Task: estimate the scalar-relativistic r2SCAN result for an isolated neutral Tc–Re atom pair (lowest-energy electronic solution found).
Answer: energy of the next electron configuration found above the lowest (0.8 Å apart) 0.23 eV, energy of the next electron configuration found above the lowest (0.9 Å apart) 0.53 eV, energy of the next electron configuration found above the lowest (1 Å apart) 0.48 eV, energy of the next electron configuration found above the lowest (1.1 Å apart) 0.13 eV, energy of the next electron configuration found above the lowest (1.2 Å apart) 0.08 eV and energy of the next electron configuration found above the lowest (1.3 Å apart) 0.19 eV